Calculated properties

| formula | space group | case | theory | remark | result |
|---|---|---|---|---|---|
| solid Ga(acac)(Me)2 | - | molecular crystal, sp. gr. P-1, Z(primitive) = 2, assumed isotypic with the In analogue | rev-vdW-DF2 | - | mass density 1.517 g cm⁻³; lowest Γ-point optical phonon wavenumber 43 cm^-1 |
| ZrO2 in the tetragonal P42/nmc structure with Ga replacing 6.25% of the cations, charge-balanced by vacancies on 1.56% of the O sites | - | stress-free, Zr30Ga2O63 SQS supercell, one configuration | r2SCAN+rVV10 | - | ρ 6.044 g cm⁻³; ω_eff of the polar phonons 225 cm^-1 |
| ZrO2 in the monoclinic P21/c phase with cation-site fractions of 12.5% Al and 6.25% Si and a compensating O-site vacancy fraction of 3.12% | - | stress-free, Zr26Al4Si2O62 SQS supercell, one configuration | r2SCAN+rVV10 | - | ρ 5.392 g cm⁻³; ω_eff of the polar phonons 330 cm^-1 |
| polar orthorhombic (Pca21) ZrO2 with La on 6.25% of the cation sites and compensating vacancies on 1.56% of the O sites | - | (001) film at +3% biaxial strain, one quasi-random Zr30La2O63 cell | r2SCAN+rVV10 | - | ρ 5.785 g cm⁻³; ω_eff of the polar phonons 260 cm^-1 |
| polar orthorhombic (Pca21) ZrO2 with Sr on 6.25% of the cation sites and compensating vacancies on 3.12% of the O sites | - | stress-free, Zr30Sr2O62 SQS supercell, one configuration | r2SCAN+rVV10 | - | ρ 5.885 g cm⁻³; ω_eff of the polar phonons 293 cm^-1 |
| Mg/Hf co-substituted wurtzite GaN with cation-site fractions of 8.33% Mg and 8.33% Hf | - | stress-free, Ga40Mg4Hf4N48 SQS supercell, one configuration | r2SCAN+rVV10 | - | ρ 6.310 g cm⁻³; ω_eff,⊥ of the polar phonons (⊥ c) 544 cm^-1; effective polar phonon frequency along the c axis 486 cm^-1 |
| tetragonal ZrO2 (P42/nmc) | - | pinned to the (011) surface mesh of the polar phase at -3% biaxial strain, own lowest-energy film orientation | r2SCAN+rVV10 | - | ρ 6.095 g cm⁻³; ω_eff of the polar phonons 258 cm^-1 |
| tetragonal (P42/nmc) HfO2 with In on 6.25% of the cation sites and compensating vacancies on 1.56% of the O sites | - | stress-free, one quasi-random Hf30In2O63 cell | r2SCAN+rVV10 | the tetragonal cell is distorted, and is tetragonal only on average | ρ 10.292 g cm⁻³; ω_eff of the polar phonons 243 cm^-1 |
| trinickel silicide (Ni3Si) | Pm-3m | Ni lattice sites left vacant at random, defect-to-lattice-site ratio 5.8:100, corresponding to 8% of the nickel positions | GGA-PBEsol | - | mass density 7.80 g cm⁻³; volume dilatation referred to a perfect lattice of as many sites (uncertain by no less than 0.5 percentage points) -1.9 % |
| Sr-doped m-HfO2 (P21/c), 3.12 cat% Sr, with 1.56% compensating O vacancies | - | εxx = εyy = 0% referred to the polar phase's (001) plane, this phase's own lowest-energy orientation, one SQS realization, Hf31SrO63 | r2SCAN+rVV10 | - | ρ 10.047 g cm⁻³; ω_eff of the polar phonons 341 cm^-1 |
| Sc-doped m-Hf0.5Zr0.5O2 (P21/c), 18.8 cat% Sc, with 4.69% compensating O vacancies | - | stress-free, Hf13Zr13Sc6O61 SQS supercell, one configuration | r2SCAN+rVV10 | - | ρ 7.158 g cm⁻³; ω_eff of the polar phonons 348 cm^-1 |
| amorphous Zr2Si | - | melt-quenched | GGA-PBEsol | a learned potential made the glass | ρ 5.96 g cm⁻³; volume change from the I4/mcm crystal with as many atoms (uncertain by 0.5 points or more) 3.6 % |
| Y-doped m-Hf0.5Zr0.5O2 (P21/c), 12.5 cat% Y, with 3.12% compensating O vacancies | - | εxx = εyy = +2% referred to the polar phase's (001) plane, this phase's own lowest-energy orientation, one SQS realization, Hf14Zr14Y4O62 | r2SCAN+rVV10 | - | ρ 7.506 g cm⁻³; ω_eff of the polar phonons 337 cm^-1 |
| polar orthorhombic (Pca21) Hf0.5Zr0.5O2 with Gd on 12.5% of the cation sites and compensating vacancies on 3.12% of the O sites | - | (001)-oriented film at -2% biaxial strain, single Hf14Zr14Gd4O62 special quasirandom structure | r2SCAN+rVV10 | - | ρ 8.357 g cm⁻³; ω_eff of the polar phonons 301 cm^-1 |
| solid Al(C16H27N2)(Me)2 (C16H27N2 has SMILES CC(C)(C)C[N-]c1ccccc1NCC(C)(C)C) | - | 2 formula units per primitive cell of the P-1 molecular crystal | rev-vdW-DF2 | - | mass density 1.079 g cm⁻³ |
| Ca/Ge co-substituted wurtzite AlN with cation-site fractions of 25% Ca and 25% Ge | - | stress-free, Al24Ca12Ge12N48 SQS supercell, one configuration | r2SCAN+rVV10 | - | ρ 3.829 g cm⁻³; ω_eff,⊥ of the polar phonons (⊥ c) 516 cm^-1; effective polar phonon frequency along the c axis 487 cm^-1 |
| HfO2 in the tetragonal P42/nmc structure with Be replacing 6.25% of the cations, charge-balanced by vacancies on 3.12% of the O sites | - | stress-free, Hf30Be2O62 SQS supercell, one configuration | r2SCAN+rVV10 | the tetragonal cell is distorted, and is tetragonal only on average | ρ 10.060 g cm⁻³; ω_eff of the polar phonons 240 cm^-1 |
| solid Zr2(C6H18N4Si)2(NMe2)4 (C6H18N4Si has SMILES CN(C)[Si]([N-2])(N(C)C)N(C)C) | - | 2 formula units per primitive cell of the C2/c molecular crystal | rev-vdW-DF2 | - | mass density 1.394 g cm⁻³; length of the crystallographic unique axis 12.743 angstrom; lowest Γ-point optical phonon wavenumber 22 cm^-1 |
| P42/nmc-phase HfO2 with 1.56% O-site vacancies left uncompensated | - | unstrained Hf32O63 supercell | r2SCAN+rVV10 | - | ρ 10.605 g cm⁻³; ω_eff of the polar phonons 150 cm^-1 |
| tetragonal P42/nmc HfO2 co-doped with Nb on 12.5% of cation sites and N on 6.25% of anion sites | - | stress-free, Hf28Nb4O60N4 SQS supercell, one configuration | r2SCAN+rVV10 | the tetragonal cell is distorted, and is tetragonal only on average | ρ 10.008 g cm⁻³; ω_eff of the polar phonons 202 cm^-1 |
| wurtzite AlN with In on 33.3% of the cation sites | - | (0001) film at 0% biaxial strain, one quasi-random Al32In16N48 cell | r2SCAN+rVV10 | - | ρ 4.907 g cm⁻³; ω_eff,⊥ of the polar phonons (⊥ c) 586 cm^-1; effective polar phonon frequency along the c axis 548 cm^-1 |
| HfO2 in the tetragonal P42/nmc structure with Sc replacing 6.25% of the cations, charge-balanced by vacancies on 1.56% of the O sites | - | εxx = εyy = +2% referred to the polar phase's (111) plane, this phase's own lowest-energy orientation, one SQS realization, Hf30Sc2O63 | r2SCAN+rVV10 | the tetragonal cell is distorted, and is tetragonal only on average | ρ 10.015 g cm⁻³; ω_eff of the polar phonons 246 cm^-1 |
| monoclinic (P21/c) ZrO2 with Mg on 3.12% of the cation sites and Ta on 6.25% of the cation sites | - | stress-free, one quasi-random Zr29Ta2MgO64 cell | r2SCAN+rVV10 | - | ρ 6.059 g cm⁻³; ω_eff of the polar phonons 345 cm^-1 |
| monoclinic ZrO2 (P21/c) alloyed with Ba and W at 6.25% and 6.25% of the metal sites, respectively | - | stress-free, Zr28Ba2W2O64 SQS supercell, one configuration | r2SCAN+rVV10 | - | ρ 6.010 g cm⁻³; ω_eff of the polar phonons 304 cm^-1 |